Simulation summary

When iPrOH adsorbed on α-cristobalite SiO2(101) with 4.9 Si-CH3 per nm² (coverage 0.61 per nm², intact) is calculated with r2SCAN+rVV10, the deformation energy of the surface is 0.04 eV, the deformation energy of the adsorbate is 0.01 eV, the interaction energy of the deformed adsorbate and surface is -0.50 eV and the nonlocal dispersion term of the adsorption energy is -0.24 eV.